Computed values

compound & space group & theory & result \\
\hline
monoclinic Y6SnGe2Se3 & C2/m, no. 12 & r²SCAN+rVV10 & Y 4d orbital occupancy per atom 2.0; DOS-weighted average of E − E_F over occupied Y 4d states -2.61 eV; Sn 5s orbital occupancy per atom 1.3; DOS-weighted average of E − E_F over occupied Sn 5s states -7.09 eV; Sn 5p orbital occupancy per atom 3.2; DOS-weighted average of E − E_F over occupied Sn 5p states -1.40 eV \\
monoclinic NdAl3(BO3)4 & C2/c, no. 15 & r2SCAN meta-GGA & O 2p orbital occupancy per atom 5.0; VBM-referenced center of mass of the occupied O 2p partial DOS -3.02 eV \\
orthorhombic Zr2TaIr3 & Immm, no. 71 & r2SCAN meta-GGA & Zr 4d orbital occupancy per atom 2.9; DOS-weighted average of E − E_F over occupied Zr 4d states -2.80 eV; Ta 5d orbital occupancy per atom 3.8; DOS-weighted average of E − E_F over occupied Ta 5d states -3.93 eV; Ir 5d orbital occupancy per atom 7.9; DOS-weighted average of E − E_F over occupied Ir 5d states -3.42 eV \\
Mn2NbV3(PO4)6 & P1 & r²SCAN+U & P 3p orbital occupancy per atom 1.0; VBM-referenced center of mass of the occupied P 3p partial DOS -6.89 eV; O 2p orbital occupancy per atom 5.0; VBM-referenced center of mass of the occupied O 2p partial DOS -4.72 eV \\
monoclinic Zr2Ta3Ga4 & P2_1/c, no. 14 & r2SCAN meta-GGA & Ga 4p orbital occupancy per atom 2.4; DOS-weighted average of E − E_F over occupied Ga 4p states -2.62 eV \\
monoclinic NaAg2ZnF6 & P2_1/c, no. 14 & r2SCAN meta-GGA & Ag 4d orbital occupancy per atom 9.6; DOS-weighted average of E − E_F over occupied Ag 4d states -1.79 eV; Zn 3d orbital occupancy per atom 10; DOS-weighted average of E − E_F over occupied Zn 3d states -4.00 eV; F 2p orbital occupancy per atom 5.7; DOS-weighted average of E − E_F over occupied F 2p states -3.67 eV \\
monoclinic Cs2SrPaSe4 & P2/m, no. 10 & r²SCAN+rVV10 & Cs 5p orbital occupancy per atom 6.0; VBM-referenced center of mass of the occupied Cs 5p partial DOS -9.54 eV; Pa 6d orbital occupancy per atom 2.4; Pa 5f orbital occupancy per atom 1.8; VBM-referenced center of mass of the occupied Pa 5f partial DOS -0.92 eV; Se 4p orbital occupancy per atom 4.9 \\
Mg4Pt2Zn & R-3m & r2SCAN meta-GGA & Pt 5d orbital occupancy per atom 9.5; DOS-weighted average of E − E_F over occupied Pt 5d states -3.37 eV; Zn 3d orbital occupancy per atom 10; DOS-weighted average of E − E_F over occupied Zn 3d states -7.63 eV \\